First-principles data

| crystal | symmetry | method | ρ [g/cm³] | average distance from each atom to its closest neighbor [Å] | unit cell dimension a [Å] | b [Å] | lattice constant c [Å] | interaxial angle β in the conventional cell [degrees] |
|---|---|---|---|---|---|---|---|---|
| BiP6Sb7Se2 | Cm, no. 8 | DFT-PBEsol | 6.196 | 2.674 | 14.12 | 7.647 | 8.651 | 126.3 |